aqueous conversion of [Hf(NO2)(OH)3(H2O)2] (distorted octahedral, singlet, ligand bound by 1 O) to [Hf(NO2)(OH)3(H2O)3] (pentagonal bipyramidal, singlet, ligand bound by 1 N), balanced by liquid water; ligand, in any protonation state: nitrite
functional: LC-ωPBE-D3(BJ)/SMD//B3LYP-D4 with no outer waters
remark: not checked against measurements
standard free energy change ΔG° at 25 °C: 38.6 kJ/mol